DFT results

molybdenum (Mo) (Im3̄m), (100) cleavage through a layer of substitutional Sc on Mo sites, 1 Sc per 4 primitive in-plane unit cells (planar density 2.52 × 10¹⁴ cm⁻²), electrically neutral cell, fracture plane between layers initially 1.58 Å apart by PBEsol on rescaled r2SCAN geometries (remark: not checked against measurements; may be of another magnetic state) => relaxed work of separation W_sep (both surfaces combined) 6.41 J/m2
cobalt monosilicide (CoSi) (P2₁3), mode I cleavage on (100), B20-type, cleaved between planes 1.28 Å apart, both surfaces Co+Si terminated by PBEsol on rescaled r2SCAN geometries (remark: not checked against measurements; may be of another magnetic state) => relaxed work of separation W_sep in the 1×1 surface cell (both surfaces combined) 4.61 J/m2, unrelaxed work of separation (both surfaces combined) 4.86 J/m2, rigid-block cohesive strength estimated at the separation of maximum traction in r2SCAN 35.3 GPa
rhodium metal (Rh) (Fm3̄m), (111) cleavage through a layer of substitutional Os on Rh sites, 1 Os per 4 primitive in-plane unit cells (planar density 4.0 × 10¹⁴ cm⁻²), electrically neutral cell, fracture plane between layers initially 2.19 Å apart by r2SCAN+rVV10 on r2SCAN geometries (remark: not checked against measurements; r2SCAN probably overstates the clean faces' magnetism) => relaxed work of separation W_sep (both surfaces combined) 5.57 J/m2
Cu3Sn (Pmmn), cleavage on the (011) plane, D0a structure, axes b < c < a, cut between atomic planes 0.61 Å apart, with Cu outermost on both sides by r²SCAN (remark: not checked against measurements) => relaxed work of separation W_sep in the 1×1 surface cell (both surfaces combined) 2.33 J/m2, unrelaxed work of separation (both surfaces combined) 2.76 J/m2, maximum traction under rigid separation 16.5 GPa, opening δ at σ_max 0.6 angstrom, rigid decohesion energy per bond crossing the cleavage plane 0.30 eV